Crystal	Symmetry	System	Method	Remark	Result
hexagonal MoC	P-6m2	Li interstitial	r²SCAN	-	QTAIM atomic charge q(Li) 0.75 e; local magnetic moment on Li 0 μB; defect relaxation volume 6.1 Å^3; shortest lithium-carbon distance 1.77 angstrom; shortest lithium-molybdenum distance 2.25 angstrom
the aqueous cleavage of the In-P bond of In(OH)2(H2O)-PH2 (a cluster model of InP) by water	-	4 further explicit waters, in pure water, hydrolysis	ωB97M-V/SMD//B3LYP-D4	this method missed its lab check; the change with temperature is unreliable; the metal has fewer neighbors than in many solids, so may react far more easily than its film; the metal may hold too few waters; ωB97M-V's barriers on metals are below measured ones	Gibbs free energy of activation ΔG‡ at 80 °C for the greatest climb from the reactants or any previously reached minimum 102.5 kJ/mol; log10 k (Eyring, per bond, k in s⁻¹, 80 °C, pure water) -2.3; log10 k (Eyring, per bond, k in s⁻¹, 160 °C, pure water) -1.6